Relaxed structures from a DFT study of CCCH2CHC(O)O adsorbed on Ir(100)

They can include metastable forms and reference structures, such as a clean host or a free molecule. Learned potentials proposed many of the starting structures, and made any amorphous part.

A slab (C5H3Ir80O2), relaxed in rev-vdW-DF2 with the first 48 atoms held:
90
Lattice="10.9144 0 0 0 10.9144 0 0 0 25" pbc="T T F"
Ir 0 0 6
Ir 2.729 0 6
Ir 5.457 0 6
Ir 8.186 0 6
Ir 0 2.729 6
Ir 2.729 2.729 6
Ir 5.457 2.729 6
Ir 8.186 2.729 6
Ir 0 5.457 6
Ir 2.729 5.457 6
Ir 5.457 5.457 6
Ir 8.186 5.457 6
Ir 0 8.186 6
Ir 2.729 8.186 6
Ir 5.457 8.186 6
Ir 8.186 8.186 6
Ir 1.364 1.364 7.929
Ir 4.093 1.364 7.929
Ir 6.822 1.364 7.929
Ir 9.55 1.364 7.929
Ir 1.364 4.093 7.929
Ir 4.093 4.093 7.929
Ir 6.822 4.093 7.929
Ir 9.55 4.093 7.929
Ir 1.364 6.822 7.929
Ir 4.093 6.822 7.929
Ir 6.822 6.822 7.929
Ir 9.55 6.822 7.929
Ir 1.364 9.55 7.929
Ir 4.093 9.55 7.929
Ir 6.822 9.55 7.929
Ir 9.55 9.55 7.929
Ir 0 0 9.859
Ir 2.729 0 9.859
Ir 5.457 0 9.859
Ir 8.186 0 9.859
Ir 0 2.729 9.859
Ir 2.729 2.729 9.859
Ir 5.457 2.729 9.859
Ir 8.186 2.729 9.859
Ir 0 5.457 9.859
Ir 2.729 5.457 9.859
Ir 5.457 5.457 9.859
Ir 8.186 5.457 9.859
Ir 0 8.186 9.859
Ir 2.729 8.186 9.859
Ir 5.457 8.186 9.859
Ir 8.186 8.186 9.859
Ir 1.356 1.37 11.799
Ir 4.105 1.36 11.813
Ir 9.542 1.351 11.823
Ir 1.355 4.105 11.791
Ir 4.08 4.091 11.81
Ir 6.824 4.087 11.797
Ir 9.558 4.093 11.793
Ir 1.371 6.817 11.801
Ir 4.103 6.831 11.835
Ir 6.817 6.813 11.817
Ir 9.542 6.828 11.811
Ir 1.362 9.546 11.792
Ir 4.093 9.55 11.832
Ir 6.825 9.542 11.841
Ir 9.541 9.55 11.822
Ir 6.83 1.345 11.853
Ir 10.909 2.742 13.627
Ir 8.201 2.762 13.63
Ir 5.463 5.427 13.628
Ir 8.195 5.433 13.624
Ir 0.005 5.454 13.629
Ir 2.715 5.455 13.634
Ir 0.021 8.182 13.627
Ir 2.698 8.187 13.64
Ir 0.024 10.91 13.626
Ir 8.255 0.041 13.707
Ir 2.689 2.766 13.724
Ir 5.497 2.772 13.73
Ir 5.404 8.138 13.681
Ir 8.275 8.116 13.683
Ir 2.692 10.903 13.739
Ir 5.429 10.862 13.805
C 3.545 1.398 14.844
C 4.897 1.532 15.234
O 6.921 8.503 15.314
C 6.926 9.798 15.669
O 8.038 10.444 15.738
C 5.651 10.412 15.944
H 4.847 9.729 16.233
C 5.562 0.931 16.452
H 6.561 1.358 16.607
H 4.96 1.037 17.367

A slab (C5H3Ir80O2), relaxed in rev-vdW-DF2 with the first 48 atoms held:
90
Lattice="10.9144 0 0 0 10.9144 0 0 0 25" pbc="T T F"
Ir 0 0 6
Ir 2.729 0 6
Ir 5.457 0 6
Ir 8.186 0 6
Ir 0 2.729 6
Ir 2.729 2.729 6
Ir 5.457 2.729 6
Ir 8.186 2.729 6
Ir 0 5.457 6
Ir 2.729 5.457 6
Ir 5.457 5.457 6
Ir 8.186 5.457 6
Ir 0 8.186 6
Ir 2.729 8.186 6
Ir 5.457 8.186 6
Ir 8.186 8.186 6
Ir 1.364 1.364 7.929
Ir 4.093 1.364 7.929
Ir 6.822 1.364 7.929
Ir 9.55 1.364 7.929
Ir 1.364 4.093 7.929
Ir 4.093 4.093 7.929
Ir 6.822 4.093 7.929
Ir 9.55 4.093 7.929
Ir 1.364 6.822 7.929
Ir 4.093 6.822 7.929
Ir 6.822 6.822 7.929
Ir 9.55 6.822 7.929
Ir 1.364 9.55 7.929
Ir 4.093 9.55 7.929
Ir 6.822 9.55 7.929
Ir 9.55 9.55 7.929
Ir 0 0 9.859
Ir 2.729 0 9.859
Ir 5.457 0 9.859
Ir 8.186 0 9.859
Ir 0 2.729 9.859
Ir 2.729 2.729 9.859
Ir 5.457 2.729 9.859
Ir 8.186 2.729 9.859
Ir 0 5.457 9.859
Ir 2.729 5.457 9.859
Ir 5.457 5.457 9.859
Ir 8.186 5.457 9.859
Ir 0 8.186 9.859
Ir 2.729 8.186 9.859
Ir 5.457 8.186 9.859
Ir 8.186 8.186 9.859
Ir 1.362 1.346 11.795
Ir 4.096 1.36 11.84
Ir 6.805 1.355 11.832
Ir 9.546 1.355 11.797
Ir 1.37 4.087 11.777
Ir 4.112 4.121 11.801
Ir 6.819 4.088 11.822
Ir 9.548 4.11 11.802
Ir 1.359 6.825 11.815
Ir 4.085 6.831 11.818
Ir 6.828 6.82 11.803
Ir 9.555 6.814 11.821
Ir 9.547 9.536 11.805
Ir 1.373 9.552 11.829
Ir 6.802 9.563 11.829
Ir 4.085 9.571 11.86
Ir 8.212 2.723 13.626
Ir 2.707 2.757 13.636
Ir 5.468 5.479 13.637
Ir 8.188 5.463 13.642
Ir 5.46 8.159 13.637
Ir 8.186 8.179 13.637
Ir 10.903 8.176 13.64
Ir 8.209 10.903 13.634
Ir 10.877 10.892 13.626
Ir 10.861 2.677 13.697
Ir 5.563 2.775 13.677
Ir 0.005 5.433 13.737
Ir 2.713 5.461 13.721
Ir 2.726 8.179 13.652
Ir 5.502 10.861 13.732
Ir 2.628 0.018 13.754
C 1.347 4.294 14.822
C 1.335 2.93 15.202
O 4.213 2.409 15.272
C 4.005 1.125 15.619
O 5.013 0.338 15.754
C 2.61 0.764 15.849
C 1.681 1.935 16.294
H 2.493 10.779 16.464
H 0.742 1.503 16.675
H 2.168 2.465 17.133

A slab (C5H3Ir80O2), relaxed in rev-vdW-DF2 with the first 48 atoms held:
90
Lattice="10.9144 0 0 0 10.9144 0 0 0 25" pbc="T T F"
Ir 0 0 6
Ir 2.729 0 6
Ir 5.457 0 6
Ir 8.186 0 6
Ir 0 2.729 6
Ir 2.729 2.729 6
Ir 5.457 2.729 6
Ir 8.186 2.729 6
Ir 0 5.457 6
Ir 2.729 5.457 6
Ir 5.457 5.457 6
Ir 8.186 5.457 6
Ir 0 8.186 6
Ir 2.729 8.186 6
Ir 5.457 8.186 6
Ir 8.186 8.186 6
Ir 1.364 1.364 7.929
Ir 4.093 1.364 7.929
Ir 6.822 1.364 7.929
Ir 9.55 1.364 7.929
Ir 1.364 4.093 7.929
Ir 4.093 4.093 7.929
Ir 6.822 4.093 7.929
Ir 9.55 4.093 7.929
Ir 1.364 6.822 7.929
Ir 4.093 6.822 7.929
Ir 6.822 6.822 7.929
Ir 9.55 6.822 7.929
Ir 1.364 9.55 7.929
Ir 4.093 9.55 7.929
Ir 6.822 9.55 7.929
Ir 9.55 9.55 7.929
Ir 0 0 9.859
Ir 2.729 0 9.859
Ir 5.457 0 9.859
Ir 8.186 0 9.859
Ir 0 2.729 9.859
Ir 2.729 2.729 9.859
Ir 5.457 2.729 9.859
Ir 8.186 2.729 9.859
Ir 0 5.457 9.859
Ir 2.729 5.457 9.859
Ir 5.457 5.457 9.859
Ir 8.186 5.457 9.859
Ir 0 8.186 9.859
Ir 2.729 8.186 9.859
Ir 5.457 8.186 9.859
Ir 8.186 8.186 9.859
Ir 6.801 1.35 11.825
Ir 1.36 1.356 11.805
Ir 9.545 1.351 11.79
Ir 1.377 4.095 11.81
Ir 4.113 4.109 11.799
Ir 6.82 4.083 11.816
Ir 9.546 4.099 11.795
Ir 1.358 6.823 11.813
Ir 4.091 6.837 11.801
Ir 6.844 6.823 11.799
Ir 9.573 6.795 11.842
Ir 9.551 9.527 11.805
Ir 1.373 9.554 11.824
Ir 6.807 9.561 11.827
Ir 4.085 1.373 11.852
Ir 4.09 9.582 11.85
Ir 8.199 2.714 13.62
Ir 2.779 5.505 13.628
Ir 5.478 5.481 13.624
Ir 8.185 5.453 13.643
Ir 0.002 8.17 13.644
Ir 2.735 8.191 13.64
Ir 5.464 8.16 13.631
Ir 8.189 8.178 13.637
Ir 8.207 10.899 13.632
Ir 10.878 10.881 13.621
Ir 10.826 2.63 13.711
Ir 2.697 2.803 13.693
Ir 5.556 2.78 13.679
Ir 5.503 10.862 13.727
Ir 2.629 0.008 13.759
Ir 0.023 5.458 13.796
C 0.794 4.11 14.97
C 1.333 2.862 15.248
O 4.197 2.393 15.276
C 4.003 1.103 15.616
O 5.027 0.334 15.75
C 2.618 0.714 15.857
C 1.662 1.848 16.32
H 2.532 10.72 16.464
H 0.722 1.394 16.671
H 2.121 2.365 17.184

A slab (C5H3Ir80O2), relaxed in rev-vdW-DF2 with the first 48 atoms held:
90
Lattice="10.9144 0 0 0 10.9144 0 0 0 25" pbc="T T F"
Ir 0 0 6
Ir 2.729 0 6
Ir 5.457 0 6
Ir 8.186 0 6
Ir 0 2.729 6
Ir 2.729 2.729 6
Ir 5.457 2.729 6
Ir 8.186 2.729 6
Ir 0 5.457 6
Ir 2.729 5.457 6
Ir 5.457 5.457 6
Ir 8.186 5.457 6
Ir 0 8.186 6
Ir 2.729 8.186 6
Ir 5.457 8.186 6
Ir 8.186 8.186 6
Ir 1.364 1.364 7.929
Ir 4.093 1.364 7.929
Ir 6.822 1.364 7.929
Ir 9.55 1.364 7.929
Ir 1.364 4.093 7.929
Ir 4.093 4.093 7.929
Ir 6.822 4.093 7.929
Ir 9.55 4.093 7.929
Ir 1.364 6.822 7.929
Ir 4.093 6.822 7.929
Ir 6.822 6.822 7.929
Ir 9.55 6.822 7.929
Ir 1.364 9.55 7.929
Ir 4.093 9.55 7.929
Ir 6.822 9.55 7.929
Ir 9.55 9.55 7.929
Ir 0 0 9.859
Ir 2.729 0 9.859
Ir 5.457 0 9.859
Ir 8.186 0 9.859
Ir 0 2.729 9.859
Ir 2.729 2.729 9.859
Ir 5.457 2.729 9.859
Ir 8.186 2.729 9.859
Ir 0 5.457 9.859
Ir 2.729 5.457 9.859
Ir 5.457 5.457 9.859
Ir 8.186 5.457 9.859
Ir 0 8.186 9.859
Ir 2.729 8.186 9.859
Ir 5.457 8.186 9.859
Ir 8.186 8.186 9.859
Ir 6.845 1.327 11.792
Ir 1.355 1.35 11.805
Ir 4.093 1.371 11.769
Ir 9.556 1.359 11.816
Ir 1.365 4.097 11.81
Ir 4.079 4.132 11.802
Ir 6.826 4.098 11.798
Ir 9.552 4.084 11.801
Ir 1.37 6.829 11.821
Ir 4.09 6.827 11.85
Ir 6.812 6.821 11.829
Ir 9.544 6.826 11.797
Ir 4.098 9.548 11.843
Ir 9.545 9.556 11.809
Ir 6.791 9.529 11.871
Ir 1.389 9.551 11.855
Ir 8.2 0.003 13.647
Ir 10.905 0.005 13.646
Ir 0.007 2.729 13.631
Ir 5.511 2.741 13.623
Ir 8.195 2.726 13.62
Ir 8.202 5.452 13.629
Ir 10.867 5.46 13.621
Ir 8.209 8.179 13.646
Ir 10.892 8.188 13.641
Ir 5.45 0.038 13.719
Ir 2.745 0.059 13.722
Ir 2.724 2.77 13.717
Ir 2.615 5.442 13.675
Ir 5.502 5.388 13.691
Ir 2.686 8.246 13.695
Ir 5.504 8.166 13.731
C 4.117 1.388 14.788
C 4.185 2.737 15.214
O 4.198 7.495 15.404
C 3.963 6.19 15.599
O 2.722 5.811 15.703
C 5.009 5.159 15.777
C 4.527 3.754 16.291
H 5.899 5.519 16.311
H 5.352 3.326 16.885
H 3.664 3.889 16.965

A slab (C5H3Ir80O2), relaxed in rev-vdW-DF2 with the first 48 atoms held:
90
Lattice="10.9144 0 0 0 10.9144 0 0 0 25" pbc="T T F"
Ir 0 0 6
Ir 2.729 0 6
Ir 5.457 0 6
Ir 8.186 0 6
Ir 0 2.729 6
Ir 2.729 2.729 6
Ir 5.457 2.729 6
Ir 8.186 2.729 6
Ir 0 5.457 6
Ir 2.729 5.457 6
Ir 5.457 5.457 6
Ir 8.186 5.457 6
Ir 0 8.186 6
Ir 2.729 8.186 6
Ir 5.457 8.186 6
Ir 8.186 8.186 6
Ir 1.364 1.364 7.929
Ir 4.093 1.364 7.929
Ir 6.822 1.364 7.929
Ir 9.55 1.364 7.929
Ir 1.364 4.093 7.929
Ir 4.093 4.093 7.929
Ir 6.822 4.093 7.929
Ir 9.55 4.093 7.929
Ir 1.364 6.822 7.929
Ir 4.093 6.822 7.929
Ir 6.822 6.822 7.929
Ir 9.55 6.822 7.929
Ir 1.364 9.55 7.929
Ir 4.093 9.55 7.929
Ir 6.822 9.55 7.929
Ir 9.55 9.55 7.929
Ir 0 0 9.859
Ir 2.729 0 9.859
Ir 5.457 0 9.859
Ir 8.186 0 9.859
Ir 0 2.729 9.859
Ir 2.729 2.729 9.859
Ir 5.457 2.729 9.859
Ir 8.186 2.729 9.859
Ir 0 5.457 9.859
Ir 2.729 5.457 9.859
Ir 5.457 5.457 9.859
Ir 8.186 5.457 9.859
Ir 0 8.186 9.859
Ir 2.729 8.186 9.859
Ir 5.457 8.186 9.859
Ir 8.186 8.186 9.859
Ir 1.378 1.362 11.827
Ir 4.093 1.359 11.837
Ir 6.8 1.376 11.833
Ir 9.545 1.357 11.8
Ir 1.374 4.076 11.818
Ir 4.104 4.094 11.839
Ir 6.818 4.08 11.815
Ir 9.546 4.09 11.8
Ir 1.36 6.814 11.828
Ir 4.077 6.82 11.817
Ir 6.835 6.823 11.797
Ir 9.553 6.822 11.814
Ir 1.359 9.546 11.806
Ir 4.099 9.545 11.815
Ir 6.839 9.565 11.787
Ir 9.552 9.551 11.807
Ir 8.203 2.727 13.637
Ir 10.883 2.721 13.63
Ir 10.89 5.446 13.627
Ir 8.196 5.453 13.632
Ir 8.194 8.195 13.628
Ir 10.903 8.192 13.635
Ir 2.721 10.878 13.632
Ir 5.469 10.898 13.635
Ir 8.189 10.913 13.634
Ir 10.906 10.91 13.636
Ir 2.652 2.693 13.68
Ir 5.521 2.735 13.719
Ir 5.491 5.485 13.713
Ir 2.681 8.21 13.747
Ir 5.495 8.228 13.719
Ir 2.673 5.387 13.794
C 4.6 6.874 14.817
C 3.26 6.923 15.245
O 3.997 2.843 15.299
C 2.664 4.794 15.863
C 3.913 3.98 16.093
H 1.764 4.206 16.091
C 2.694 6.212 16.455
H 1.677 6.561 16.672
O 4.777 4.232 16.898
H 3.333 6.311 17.347
